Q: What does SevenNet-0 (machine-learned potential) give for MgZnZr4O10 (Amm2)?
A: The formation energy per atom is -3.01 eV per atom.